Simulation summary

[r2SCAN meta-GGA] CsGaSe2 (space group C2/c): bulk modulus = 14 GPa
[r2SCAN meta-GGA] NaBa8Sr6Gd(O2)16 (space group #1): bulk modulus = 72 GPa
[r2SCAN meta-GGA] LaBiOS2 (space group #11): bulk modulus = 50 GPa
[r2SCAN+rVV10] AgCuMgSiTe3Se (space group P1): bulk modulus = 52 GPa
[r2SCAN+U] K3WO5 (space group #62): bulk modulus = 27 GPa
[r2SCAN meta-GGA] ordered Zr0.5Ti0.5Zn2 (space group #216): bulk modulus = 116 GPa
[r2SCAN+rVV10] ordered Ge0.25Si0.75 (space group #115): bulk modulus = 93 GPa
[r2SCAN meta-GGA] scandium aluminate (space group #148): bulk modulus = 217 GPa; vs expt.: ScAlO3 (orthorhombic perovskite, Pnma): bulk modulus = 218 GPa (298 K)
[r2SCAN meta-GGA] TiTa2Nb2Ni14Te (space group #107): bulk modulus = 188 GPa
[r2SCAN meta-GGA] Ni3IrN (space group #221): bulk modulus = 269 GPa
[r2SCAN meta-GGA] Ti3Ge2N6 (space group #166): bulk modulus = 115 GPa
[r2SCAN meta-GGA] ThPt12 (space group R-3m): bulk modulus = 234 GPa
[r2SCAN+rVV10] NaCr2Te4 (space group #166): bulk modulus = 41 GPa
[r2SCAN meta-GGA] La2NiSi (space group #59): bulk modulus = 68 GPa
[r2SCAN meta-GGA] K6Ir2O9 (space group Pmmn): bulk modulus = 37 GPa
[r2SCAN meta-GGA] Ga5Rh3GeO14 (space group #146): bulk modulus = 169 GPa